{"compound": "MgAl2H8 (magnesium aluminium hydride)", "space_group": "P-3m1, no. 164", "method": "r2SCAN+rVV10", "net magnetic moment [μB per atom]": 0.00}
{"compound": "DyNiB4", "space_group": "Cmmm, no. 65", "method": "DFT-PBE", "formation energy [eV per atom]": -0.54}
{"compound": "RbNaO", "space_group": "P4/nmm, no. 129", "method": "DFT-HSE06", "calculated least direct gap [eV]": 3.80}
{"compound": "Gd2Cl3 (gadolinium sesquichloride)", "space_group": "C2/m, no. 12", "method": "r2SCAN+rVV10", "largest atomic moment [μB]": 7.19, "magnetisation [T]": 0.00, "lead of parallel spins over the best other order [meV per magnetic atom]": -64, "experiment": "Gd2Cl3 (phase not stated): ordered moment 5.5 μB (single crystal, for Gd, Gd1 site (octahedra bases), not saturated at 14.5 K, neutron diffraction)"}